4-atom Al cluster on Ru(0001), with a full layer of H in fcc hollows, no chemical reaction with the support
functional: DFT-PBEsol
remark: the same calculation in r2SCAN+rVV10 missed its lab check; a larger cell may hold a lower, longer shape; rests on an intact structure that is metastable against reacting with the surface
energy of the heaped or upright form less the flat-lying form: 0.47 eV

amorphous indium gallium zinc oxide with an atomic ratio of In:Ga:Zn = 4:1:1, Zn atom (neighbours O at 1.93, 1.95, 2.18 and 2.19 Å; H at 1.90 Å; nearest metal In at 2.76 Å; 1.9 Å from the defect) at an O vacancy holding two H (charge +2; as one H on metal and a hydroxyl; the missing O was bonded to 3 In and 1 Zn; nearest metals Zn at 1.9 Å, In at 2.1 Å, In at 2.2 Å, In at 2.4 Å and In at 3.6 Å)
functional: r²SCAN ΔSCF
remark: not checked against measurements; a learned potential made the glass; without the cell's charged background, about 0.2 eV higher per unit of positive charge
Zn 2p XPS binding energy shift vs. the mean over Zn atoms in the defect-free film: 0.62 eV

reaction Al(N(CH3)2)(EtCp)* → Al(N(CH3)2)* + (EtCp)* on Al/Co-terminated CoAl(110)
functional: harmonic transition-state theory on rev-vdW-DF2
remark: this method missed its lab check on barriers; the program warned about an electronic state
log10 kf(200 °C) in s⁻¹: 9.4
log10 kf(300 °C) in s⁻¹: 10.2
log10 kf(400 °C) in s⁻¹: 10.8
log10 of the reverse reaction rate per site in s⁻¹ at unit coverages and 300 °C: 7.8

F/SiO2(0001) (α-quartz, F coverage 9.7 nm⁻²), etch step (*O)2SiF2 + HF(g) + HF(g) → (*O)SiF3 + *OH + HF(g) (HF breaking the Si-O back bond, with a second HF as the proton's relay), 1.44 nm² supercell
functional: HSE06-D3(BJ)//r²SCAN+rVV10
remark: r2SCAN+rVV10 missed its lab check on barriers
activation energy from the adsorbed state: 1.08 eV
saddle-point energy relative to the separated-reactant asymptote: 0.58 eV
backward barrier from the surface-bound products: 0.80 eV

zincblende gallium monoarsenide, gallium–arsenic divacancy (V_{Ga}–V_{As}), charge -1, spin 1/2, about Cs symmetry, nucleus: As with 4 Ga at 2.45 to 2.46 Å, 6.21 Å from the atom with the most spin, mean of 2 alike
functional: PBEsol on HSE06 geometries
remark: this charge is never the stable one
eQV_zz/h at the ⁷⁵As nucleus: 8.32 MHz
integrated spin magnetization in the atom's Voronoi volume: 0.014 electrons

elemental tantalum (No. 229), H in an interstitial position (H_{i})
functional: DFT-r2SCAN
relaxation volume in a 216-site supercell: 2.9 Å³
minimum interatomic distance between the defect atom and Ta: 1.91 Å
Bader charge of the H defect atom: -0.73 e

SiFCH3* → SiCH3* + F* step on the Si-terminated RhSi(011) slab (MnP prototype, axes b < a < c)
functional: harmonic transition-state theory on RPBE//rev-vdW-DF2
log10 kf(200 °C) in s⁻¹: 8.8
log10 kf(300 °C) in s⁻¹: 9.5
log10 kf(400 °C) in s⁻¹: 10.0
log10 of the reverse reaction rate per site in s⁻¹ at unit coverages and 300 °C: 7.2

surface reaction Ta(NH2)F5(a) → Ta(NH2)F4(a) + F(a) on the N termination of ε-TaN(10-11)
functional: harmonic transition-state theory on r²SCAN+rVV10//rev-vdW-DF2
remark: the same calculation in rev-vdW-DF2 missed its lab check on barriers; a bond is so stretched that an adsorbate may be little more than its pieces; the path may not begin at the reactant's pose; the saddle is mainly another motion than the bond's breaking
log10 kf(200 °C) in s⁻¹: 10.7
log10 kf(300 °C) in s⁻¹: 11.2
log10 kf(400 °C) in s⁻¹: 11.5

melt-quenched amorphous InGaZnO4 (quench rate 270 K/ps), O atom (bonded to 1 Ga and 2 Zn; 3.46 Å from the defect) at an O vacancy (charge +2; the missing O was bonded to 3 In and 1 Zn; nearest metals In at 1.8 Å, Zn at 2.2 Å, In at 2.4 Å, In at 2.6 Å and Zn at 3.3 Å)
functional: DFT-r2SCAN
remark: such values missed their lab check; a learned potential made the glass; includes a lasting rearrangement of the glass
C_Q(¹⁷O): 4.93 MHz
ηQ: 0.23

gaseous PtCl(CO)2, name: dicarbonylchloroplatinum
functional: binary-encounter-Bethe (BEB) theory on Hartree-Fock orbitals with an ωB97M-V threshold
remark: not checked against measurements; Hartree-Fock's electronic state may differ from DFT's
total ionization cross section at an incident electron energy of 10 eV: 0.0888 Å²
total ionization cross section at an incident electron energy of 12 eV: 0.472 Å²
total ionization cross section at an incident electron energy of 15 eV: 1.75 Å²
total ionization cross section at an incident electron energy of 20 eV: 4.14 Å²
total ionization cross section at an incident electron energy of 30 eV: 8.25 Å²
total ionization cross section at an incident electron energy of 50 eV: 12.0 Å²

Al3V (I4/mmm), V on Al's site, site of multiplicity 4 and symmetry -4m2, D022 structure
functional: r²SCAN + dilute-defect thermodynamics
remark: not checked against measurements; uses lower magnetic states in which it wasn't relaxed
apparent defect formation energy at 300 °C, stoichiometric composition: 1.65 eV
effective formation energy at 300 °C with 0.2 at.% excess Al: 3.47 eV
effective formation energy at 300 °C with 0.2 at.% excess V: 0.28 eV

gas-phase dissociation InBr3(NCMe)⁺ → InBr2(NCMe) + Br⁺, NCMe: acetonitrile
functional: ωB97M-V//ωB97X-D3(BJ)
remark: not checked against measurements
fragmentation energy at 0 K: 5.94 eV

bare Si(100), with buckled dimers (p(2×2)), band of the Si-Cl stretch of Cl bonded to Si (mixed with the motion of the slab's own bonds; one mode per cell) at the reacting site after the step MoO2Cl2 → MoO2Cl* + Cl*, 1.2 nm² cell
functional: DFT-PBEsol
remark: the product may have lower forms
average bond length for the stretching mode: 2.077 Å

dissociative attachment process e + SbCl2(SH) → Cl + SbCl(SH)⁻ in the gas phase
functional: ωB97M-V//ωB97X-D3(BJ)
remark: not checked against measurements
thermochemical reaction threshold ΔE(0 K): 1.43 eV

gaseous Rh(acac)(chd)⁺, cation of: (acetylacetonato)(1,3-cyclohexadiene)rhodium
functional: ωB97M-V//ωB97X-D3(BJ)
ground state multiplicity M: 2

free-standing (001) slab of monoclinic (P21/c) ZrO2 with 8 cation layers, equilibrium in-plane lattice, per-area values based on the as-cut area, adsorbate-free
functional: r²SCAN+rVV10
remark: not checked against measurements
lower principal in-plane strain from the bulk's lattice (positive if tensile): -3.53 %
higher principal in-plane strain from the bulk's lattice (positive if tensile): 1.42 %
energy gained by relaxing the in-plane lattice: 32.9 meV per cation

baddeleyite-type hafnium(IV) oxide, substitutional Co on the Hf site (Co_{Hf}), charge 0, spin 5/2, about C1 symmetry, nucleus: Hf with 7 O at 2.04 to 2.24 Å, 3.78 Å from the atom with the most spin
functional: r²SCAN on HSE06 geometries
remark: hardly checked against measurements for such a metal; a lower, rearranged state exists; the isotropic part lacks core polarization
Hf-177 isotropic HFCC: 5.08 MHz
¹⁷⁷Hf dipolar HFC A_dip (A∥ = A_iso + 2A_dip): 0.55 MHz

a shorted capacitor of polar (Pca21) Hf0.5Zr0.5O2 (001) between Rh(001) electrodes, 8 cation planes thick, ordered alloy, fcc Rh strained to fit the film, abrupt single-domain model, polarization counted from cubic fluorite
functional: RPBE on r²SCAN+rVV10 geometries
remark: not checked against measurements; the electrode is strained by up to 6.2%; an electrode reconstructed
electric field in the film perpendicular to the interfaces (positive in the polarisation direction): 2.1 MV/cm

electron-impact fragmentation of HfF2(NH2) gas into the positive ion HfF2⁺ and the negative ion NH2⁻
functional: r²SCAN-D4//ωB97X-D3(BJ)
remark: not checked against measurements
thermochemical reaction threshold ΔE(0 K): 11.50 eV

gaseous LuOF, name: fluorooxolutetium
functional: B2GP-PLYP-D3(BJ)//ωB97X-D3(BJ)
remark: not checked against measurements
vertical IP: 9.13 eV
adiabatic ionization energy: 8.56 eV
vertical electron affinity (VEA): 1.42 eV
adiabatic electron affinity: 1.54 eV
anion vertical detachment energy: 1.55 eV

Mo(110) precovered with 0.5 ML O in threefold hollow sites (2×1), with 21.5 F/nm² then adsorbed, removal of one surface atom as MoO2F2(g), surface unit cell of 1.12 nm²
functional: RPBE//r²SCAN+rVV10
remark: not checked against measurements; a rebuilt layer, which a real surface needn't reach; an upper bound
removal energy at the easiest site found, with any ligands taken from the surface: 2.25 eV

aluminium (No. 225), close-packed A-step edge (square microfacet) on the (111) face, unreconstructed, monatomic step, from vicinal (112), terrace width 6.6 Å
functional: LDA on rescaled PBEsol geometries
remark: such dipoles came out smaller than the few measured ones
dipole moment per step-edge period μ_step (positive for a work function decrease): -0.053 D

a shorted capacitor of polar (Pca21) Hf0.5Zr0.5O2 (111) between Ru(0001) electrodes, 6 cation planes thick, ordered alloy, hcp Ru strained to fit the film, abrupt single-domain model, polarization counted from cubic fluorite, with 1/2 O added and 1/2 H added for each outermost cation at its top interface, at the bottom electrode
functional: PBEsol with a finer k-mesh on r²SCAN+rVV10 geometries
remark: the same calculation in r2SCAN+rVV10 missed its lab check; includes any change in the interface's bonding
switching-induced shift of the electron injection barrier (P away from minus toward the electrode): -0.07 eV

clean (010) face of orthorhombic NiSi (Pnma, shortest axis b), O atom (bonded to Mo, and to Si of the surface; one of 2 alike) of intact adsorbed MoO2Cl2, 0.89 nm⁻² coverage
functional: r²SCAN+rVV10
remark: the thin slab distorts; the surface is metastable, as it has a lower form
d_O-Mo: 1.93 Å
O(adsorbate)-Si(surface) bond distance: 1.66 Å
Δz above the uppermost heavy atom of the adsorbate-free surface: 1.4 Å

EtI adsorbed on β-Si3N4(0001) with 6.0 F and 6.0 NH per nm², adsorbed without dissociation, 0.67/nm²
functional: HSE06-D3//r²SCAN+rVV10
remark: not checked against measurements
adsorption energy (negative if bound): -0.54 eV

gas-phase reaction NbO(NEtMe)3 → NbO(NEtMe)2 + NEtMe
functional: r²SCAN-D4//PBE0-D3(BJ)
remark: not checked against measurements
BDE at 298 K: 327.5 kJ mol⁻¹

peroxide-type STH defect (q = +2) in a-InGaZnO (In/Ga/Zn = 1/3/2), average taken over sites lying at the VB edge EV
functional: HSE06 (relaxed in HSE06)
remark: a learned potential made the glass; not checked against measurements, and a related check on crystals missed
effective correlation energy U: -0.42 eV

an isolated pair of neutral Si and Pb atoms, lowest electronic state found, relative to the separate atoms
functional: scalar-relativistic CCSD(T)
remark: not checked against measurements
potential energy of interaction with the atoms 0.5 Å apart: 1692.1 eV
potential energy of interaction with the atoms 0.7 Å apart: 581.4 eV
potential energy of interaction with the atoms 0.8 Å apart: 358.1 eV
potential energy of interaction with the atoms 0.9 Å apart: 221.4 eV

the reaction Al(N(CH3)2)(Me-amd)* → Al(N(CH3)2)* + Me-amd* on Al/Rh-terminated RhAl(110), Me-amd: N,N'-dimethylacetamidinate
functional: optB88-vdW//rev-vdW-DF2
remark: the same calculation in rev-vdW-DF2 missed its lab check
forward activation barrier from the adsorbed reactant: 1.19 eV

wurtzite Al0.67Sc0.33N with compensating vacancies on 2.08% of the cation sites and compensating vacancies on 2.08% of the N sites, stress-free, one quasi-random Al31Sc16N47 cell
functional: DFT-PBEsol
remark: the same calculation in r2SCAN+rVV10 missed its lab check
optical dielectric constant normal to the c-axis: 5.48
high-frequency relative permittivity ε∞ along c: 5.86

T-phase (P4mm) PbTiO3 (001) layer between two grounded Rh (001) contacts, 17 cation planes thick, ending in PbO, fcc Rh strained to fit the film, abrupt single-domain model
functional: spin-polarized r²SCAN+rVV10 on geometries relaxed without spin
remark: the same calculation in r2SCAN+rVV10 missed its lab check; includes any change in the interface's bonding
switching-induced shift of the electron injection barrier (P away from minus toward the electrode): 0.22 eV

exchange reaction CuCl(g) + SiH2I2(g) → CuI(g) + SiH2ClI(g)
functional: ωB97M-V//ωB97X-D3(BJ)
Eckart tunneling correction factor for the highest transition state at 100 °C: 1
Eckart tunneling correction factor for the highest transition state at 200 °C: 1
Eckart tunneling correction factor for the highest transition state at 300 °C: 1
Eckart tunneling correction factor for the highest transition state at 400 °C: 1